Simulation summary

formula	space group	method	remark	BaSrTe2–BaCaTe2 mixing energy (R-3m endmembers as reference) [meV atom⁻¹]
Ba4Sr3CaTe8	R-3m	r2SCAN+rVV10	doubtful: it includes the strain energy of another functional's geometry	3.774